Computed values

Formula & Case & Method & Remark & Result \\
\hline
Zn substituting for Ga at the Pt(311)/GaN(10$\bar{1}$0) interface & sheet concentration of 2.02×10¹⁴ atoms/cm² & r²SCAN & the reference site may not be converged; an idealized interface; this method failed its lab check on Si and Ge & segregation energy from bulk GaN -1.22 eV \\
F as an interstitial at the interface of Si on Si0.75Ge0.25(001) & 1.66×10¹⁴ per cm² & r²SCAN & the alloy is an ordered stand-in & segregation energy from bulk Si$_{0.75}$Ge$_{0.25}$ -0.06 eV; impurity energy at the interface relative to the Si interior -0.01 eV; dopant energy in bulk Si relative to bulk Si$_{0.75}$Ge$_{0.25}$ -0.05 eV \\
Te in place of As at the interface of Al0.5Ga0.5As on GaAs(001) & 1.56×10¹⁴ per cm² & HSE & - & segregation energy from bulk GaAs 0.01 eV; segregation energy from bulk Al$_{0.5}$Ga$_{0.5}$As 0.01 eV; partitioning energy (bulk Al$_{0.5}$Ga$_{0.5}$As minus bulk GaAs) 0.00 eV \\
Si$_{0.75}$Ge$_{0.25}$ on (001) Si with Tl substitution for either Ge or Si at the interface & sheet concentration of 1.69×10¹⁴ atoms/cm² & HSE & the alloy is an ordered stand-in & impurity energy at the interface relative to the Si interior -0.18 eV; segregation energy from bulk Si$_{0.75}$Ge$_{0.25}$ 0.04 eV; solute partitioning energy from silicon into Si$_{0.75}$Ge$_{0.25}$ -0.22 eV \\
substitutional Ga at the SiO$_{2}$/Si(001) interface, Si site, dimer model & sheet concentration of 0.42×10¹⁴ atoms/cm² & r²SCAN & a nearly equal site gives another shift; an idealized interface; this method failed its lab check & impurity energy at the interface relative to the Si interior -0.06 eV \\
C in place of Ge or Si at the interface of Si0.5Ge0.5 on Si(110) & 0.6×10¹⁴ per cm² & r²SCAN & the alloy is an ordered stand-in & impurity energy at the interface relative to the Si interior -0.08 eV; segregation energy from bulk Si$_{0.5}$Ge$_{0.5}$ -0.15 eV; change in ΔE$_{v}$ and ΔE$_{c}$ (Si$_{0.5}$Ge$_{0.5}$ − Si) 0.00 eV \\
S in place of Ge at the interface of NiGe(010) on Ge(001) & 0.78×10¹⁴ per cm² & r²SCAN & the reference site may not be converged; an idealized interface; this method failed its lab check & impurity energy at the interface relative to the Ge interior -1.90 eV; segregation energy from bulk NiGe -0.70 eV \\
interfacial N_Si in the abrupt model of SiO$_{2}$ on Si(001) & sheet concentration of 1.69×10¹⁴ atoms/cm² & HSE & another sort of site lies lower; a lone dopant may differ; an idealized interface; this method failed its lab check & impurity energy at the interface relative to the Si interior -1.06 eV; ΔV$_{dopant}$ (electron energy, SiO$_{2}$ − Si) -0.09 eV \\
Sb in place of Si at the interface of NiSi2(111) on Si(111), type A & 1.95×10¹⁴ per cm² & HSE & a nearly equal site gives another shift; a lone dopant may differ; an idealized interface; the same calculation in r2SCAN failed its lab check & impurity energy at the interface relative to the Si interior -0.71 eV; segregation energy from bulk NiSi$_{2}$ -1.31 eV; solute partitioning energy from silicon into NiSi$_{2}$ 0.60 eV; n-type SBH modulation by the interfacial dopant, relative to the undoped contact -0.31 eV \\
H as an interstitial at the interface of SiO2 on Si(110), abrupt model & 1.59×10¹⁴ per cm² & r²SCAN & another sort of site lies lower; a nearly equal site gives another shift; an idealized interface; this method failed its lab check & impurity energy at the interface relative to the Si interior -0.22 eV \\
C substituting for Ge or Si at the NiSi$_{0.5}$Ge$_{0.5}$(010)/Si$_{0.5}$Ge$_{0.5}$(001) interface & sheet concentration of 0.81×10¹⁴ atoms/cm² & r²SCAN & another sort of site lies lower; an idealized interface; this method failed its lab check & segregation energy from bulk Si$_{0.5}$Ge$_{0.5}$ -0.78 eV; segregation energy from bulk NiSi$_{0.5}$Ge$_{0.5}$ -1.68 eV; n-type SBH modulation by the interfacial dopant, relative to the undoped contact 0.00 eV \\
W in place of Ti at the interface of TiSi(111) on Si(001) & 1.12×10¹⁴ per cm² & HSE & an idealized interface; the same calculation in r2SCAN failed its lab check & segregation energy from bulk TiSi -0.50 eV; n-type SBH modulation by the interfacial dopant, relative to the undoped contact -0.08 eV \\
interstitial Cu at the In$_{0.5}$Ga$_{0.5}$P/GaAs(001) interface & sheet concentration of 1.56×10¹⁴ atoms/cm² & HSE & - & segregation energy from bulk GaAs -0.08 eV; segregation energy from bulk In$_{0.5}$Ga$_{0.5}$P 0.07 eV; partitioning energy (bulk In$_{0.5}$Ga$_{0.5}$P minus bulk GaAs) -0.16 eV \\
Li (interstitial) at the boundary between the Si$_{0.75}$Ge$_{0.25}$ layer and the underlying Si(110) & sheet concentration of 1.19×10¹⁴ atoms/cm² & HSE & the alloy is an ordered stand-in & impurity energy at the interface relative to the Si interior -0.06 eV; segregation energy from bulk Si$_{0.75}$Ge$_{0.25}$ 0.01 eV; solute partitioning energy from silicon into Si$_{0.75}$Ge$_{0.25}$ -0.07 eV \\
Se substituting for As at the Al(001)/GaAs(001) interface, As-terminated & sheet concentration of 1.56×10¹⁴ atoms/cm² & r²SCAN & the reference site may not be converged; an idealized interface; this method failed its lab check on Si and Ge & segregation energy from bulk GaAs -0.95 eV \\
S in place of N at the interface of In0.25Ga0.75N on GaN(0001) & 2.85×10¹⁴ per cm² & HSE & - & segregation energy from bulk GaN -0.49 eV; segregation energy from bulk In$_{0.25}$Ga$_{0.75}$N -0.12 eV; partitioning energy (bulk In$_{0.25}$Ga$_{0.75}$N minus bulk GaN) -0.37 eV \\
As in place of Si at the interface of TiSi(010) on Si(110) & 0.8×10¹⁴ per cm² & r²SCAN & the contact is strongly strained; an idealized interface; this method failed its lab check & impurity energy at the interface relative to the Si interior -1.03 eV; segregation energy from bulk TiSi -0.75 eV \\
Ge- or Si-site S at the SiO$_{2}$-on-Si$_{0.75}$Ge$_{0.25}$(001) interface & sheet concentration of 0.83×10¹⁴ atoms/cm² & r²SCAN & another sort of site lies lower; an idealized interface; this method failed its lab check & segregation energy from bulk Si$_{0.75}$Ge$_{0.25}$ -0.43 eV; electron potential energy step due to the dopant, SiO$_{2}$ side minus Si$_{0.75}$Ge$_{0.25}$ side -0.31 eV \\
Cl as an interstitial at the interface of TiSi(010) on Si(110) & 1.59×10¹⁴ per cm² & r²SCAN & another sort of site lies lower; the contact is strongly strained; a lone dopant may differ; an idealized interface; this method failed its lab check & impurity energy at the interface relative to the Si interior -2.05 eV; segregation energy from bulk TiSi -4.15 eV; solute partitioning energy from silicon into TiSi 2.10 eV \\
Al substituting for Ge at the NiGe(212)/Ge(001) interface & sheet concentration of 0.78×10¹⁴ atoms/cm² & r²SCAN & the contact is strongly strained; an idealized interface; this method failed its lab check & impurity energy at the interface relative to the Ge interior -0.88 eV; segregation energy from bulk NiGe -0.20 eV \\
Si$_{0.75}$Ge$_{0.25}$ on (110) Si with Te substitution for either Ge or Si at the interface & sheet concentration of 1.19×10¹⁴ atoms/cm² & r²SCAN & the alloy is an ordered stand-in & impurity energy at the interface relative to the Si interior -0.05 eV; segregation energy from bulk Si$_{0.75}$Ge$_{0.25}$ 0.01 eV; solute partitioning energy from silicon into Si$_{0.75}$Ge$_{0.25}$ -0.06 eV \\
N substituting for Ge at the NiGe(010)/Ge(001) interface & sheet concentration of 0.78×10¹⁴ atoms/cm² & r²SCAN & another sort of site lies lower; an idealized interface; this method failed its lab check & impurity energy at the interface relative to the Ge interior -1.89 eV; segregation energy from bulk NiGe -1.96 eV \\
substitutional W on the Ti site at the TiN(001)/In$_{0.5}$Ga$_{0.5}$As(001) interface & sheet concentration of 1.44×10¹⁴ atoms/cm² & r²SCAN & the contact is strongly strained; an idealized interface; this method failed its lab check on Si and Ge & segregation energy from bulk TiN -0.48 eV \\
platinum contact on GaAs, Pt(001)/GaAs(001), with selenium on the arsenic site at the interface & sheet concentration of 0.78×10¹⁴ atoms/cm² & r²SCAN & the reference site may not be converged; an idealized interface; this method failed its lab check on Si and Ge & segregation energy from bulk GaAs -0.95 eV \\